First-principles data

Within r2SCAN+rVV10 shifted to the HSE06 gap, TlPt<sub>2</sub>S<sub>3</sub> [R-3m] is found to have a n<sub>∞</sub> of 3.45, an electronic contribution to the dielectric constant of 11.9, a RI at 589 nm of 5.08, a birefringence in the long-wavelength limit of 0.251, a birefringence Δn at 589 nm of 0.775 and a direct absorption edge (α = 1 μm⁻¹) of 1.61 eV. Within DFT-r2SCAN, Ba<sub>2</sub>SbO<sub>4</sub> [I4/mmm] is found to have a lightness in the CIE L*a*b* color space of 31, a color coordinate a* of 0.00, a CIE 1976 b* coordinate of -11 and a CIE 1976 a,b chroma of 11. NiAgSb<sub>4</sub> [P2<sub>1</sub>/c] was studied in DFT-r2SCAN, where its density of states at the Fermi level with spin-orbit coupling equals 0.53 per eV per atom. Within r2SCAN+U+rVV10, Fe<sub>2</sub>PdBr<sub>6</sub>Cl<sub>2</sub> [P-3] is found to have an average QTAIM atomic volume of Fe of 12.3 Å3, an average QTAIM atomic volume of Pd of 16.4 Å3, an average QTAIM atomic volume of Br of 33.4 Å3 and an average QTAIM atomic volume of Cl of 33.9 Å3. Rb<sub>2</sub>LiZnF<sub>6</sub> [R-3m] was studied in DFT-r2SCAN, where its orbital-resolved DOS at E<sub>F</sub> for Zn 3d (eV⁻¹ per Zn atom) equals 1.80 and its orbital-resolved DOS at E<sub>F</sub> for F 2p (eV⁻¹ per F atom) equals 0.92. Within DFT-r2SCAN, Ba<sub>2</sub>Ni<sub>2</sub>Sn<sub>2</sub>N [C2/m] is found to have an average volume per atom of 24.5 Å3/atom. KEuBr<sub>3</sub> [Cmcm] was studied in r2SCAN+rVV10, where its V<sub>zz</sub> at the K nucleus equals 0.52 ×10²¹ V/m², its K-site field-gradient asymmetry parameter equals 0.78, its size of the K NMR quadrupolar coupling C<sub>Q</sub> equals 0.758 MHz, its highest pure quadrupole resonance frequency of potassium equals 0.415 MHz, its V<sub>zz</sub> at the Eu nucleus equals 2.97 ×10²¹ V/m² and its Eu-site field-gradient asymmetry parameter equals 0.66. CrV<sub>3</sub>O<sub>9</sub> [C2/c] was studied in r2SCAN+U, where its C46 equals 3.4 GPa. Ti<sub>3</sub>Cr<sub>8</sub>Al [R3m] was studied in DFT-r2SCAN, where its unscreened Drude plasma energy equals 3.57 eV, its lowest principal unscreened plasma frequency equals 3.03 eV, its first (lowest) plasmon energy equals 20.31 eV, its −ε<sub>1</sub>/ε<sub>2</sub> at 633 nm equals 0.10, its percentage of solar radiation absorbed by an opaque slab equals 35 % and its visible light transmittance of a 10 nm film equals 12 %. TiV<sub>3</sub>Mo<sub>4</sub> [P4/mmm] was studied in DFT-r2SCAN, where its average imaginary part of the interband relative permittivity (800–2500 nm) equals 33. Ca<sub>5</sub>Pt<sub>2</sub>Bi [I4/mcm] was studied in DFT-r2SCAN, where its n(Pt 5d) per atom summed over filled states equals 9.5, its normalized first moment of the occupied Pt 5d projected density of states about E<sub>F</sub> equals -3.08 eV, its n(Bi 6s) per atom summed over filled states equals 1.9, its normalized first moment of the occupied Bi 6s projected density of states about E<sub>F</sub> equals -11.01 eV, its n(Bi 6p) per atom summed over filled states equals 4.8 and its normalized first moment of the occupied Bi 6p projected density of states about E<sub>F</sub> equals -2.47 eV. Within DFT-r2SCAN, LaTiAsO [P4/nmm] is found to have a lightness in the CIE L*a*b* color space of 58, a color coordinate a* of -3, a CIE 1976 b* coordinate of -7 and a CIE 1976 a,b chroma of 8. Sc<sub>4</sub>GeN<sub>2</sub>S [P-6m2] was studied in DFT-r2SCAN, where its average QTAIM atomic volume of Sc equals 10.0 Å3, its average QTAIM atomic volume of Ge equals 27.0 Å3, its average QTAIM atomic volume of N equals 15.1 Å3 and its average QTAIM atomic volume of S equals 21.8 Å3. La3CuZn3 [Imm2] was studied in DFT-r2SCAN, where its ε″ (interband, 0.5 eV) equals 91, its ε″ (interband, 0.75 eV) equals 60, its ε″ (interband, 1 eV) equals 52, its ε″ (interband, 1.25 eV) equals 36, its ε″ (interband, 1.5 eV) equals 29 and its ε″ (interband, 2 eV) equals 15. Rb<sub>2</sub>NbPdS<sub>4</sub> [Fddd] was studied in r2SCAN+rVV10, where its hull distance equals 85 meV atom⁻¹, its atomization energy per atom equals 4.30 eV atom⁻¹ and its density equals 3.79 g/cc. Within r2SCAN+U, Lu<sub>3</sub>Ni<sub>5</sub>O<sub>12</sub> [Ia-3d] is found to have a formation energy from the elements of -1.99 eV atom⁻¹. BaVN<sub>2</sub> [Cmce] was studied in DFT-r2SCAN, where its electron effective mass for density of states calculations equals 7.8 m0, its conduction band effective density of states N<sub>c</sub> at 300 K equals 5.5e+20 per cm³, its CB1–CB2 separation equals 0.00 eV, its hole mass equals 1.8 m0, its valence-band density-of-states effective mass equals 1.6 m0 and its valence-band effective DOS at 300 K equals 5.1e+19 per cm³. KPH<sub>2</sub>S<sub>4</sub> [I222] was studied in DFT-r2SCAN, where its effective mass of electrons along the crystallographic b axis equals 0.66 m0, its electron effective mass along the c axis equals 0.71 m0 and its electron m* (∥ a) equals 2.6 m0. HfNi9Al2 [P4/mmm] was studied in DFT-r2SCAN, where its average QTAIM atomic volume of Hf equals 11.7 Å3, its average QTAIM atomic volume of Ni equals 12.9 Å3 and its average QTAIM atomic volume of Al equals 5.2 Å3. Within r2SCAN+U+rVV10, NaMn<sub>5</sub>Cl<sub>12</sub> [C2/m] is found to have a m* of holes at 12° from the c-axis of 7.9 m0, a m<sub>h</sub>* (∥ b) of 16 m0 and an effective hole mass along a direction tilted 12° from the normal to the b–c plane of 30 m0. Within DFT-r2SCAN, Cu<sub>2</sub>Ag<sub>2</sub>Au<sub>3</sub>Zn<sub>4</sub> [P-3m1] is found to have a formation energy from the elements of -0.06 eV atom⁻¹. Fe<sub>3</sub>Ru [P4/mmm] was studied in DFT-r2SCAN, where its nearest-neighbour spacing d(Fe–Fe) equals 2.50 Å and its minimum iron–ruthenium bond distance d<sub>min</sub> equals 2.55 Å. Within DFT-r2SCAN, ordered W<sub>0.125</sub>Mo<sub>0.875</sub> [R-3m] is found to have a mean net atomic charge of W from Bader analysis of -0.18 e and a mean net atomic charge of Mo from Bader analysis of 0.03 e. Within DFT-r2SCAN, Eu<sub>3</sub>Zn<sub>2</sub>Sb<sub>3</sub>O<sub>14</sub> [R-3m] is found to have a n(Eu 5d) per atom summed over filled states of 1.1, an occupied Eu 5d band center relative to the valence band maximum of -3.04 eV, a n(Eu 4f) per atom summed over filled states of 6.2, an occupied Eu 4f band center relative to the valence band maximum of -1.02 eV, a n(Zn 3d) per atom summed over filled states of 9.9 and an occupied Zn 3d band center relative to the valence band maximum of -4.64 eV.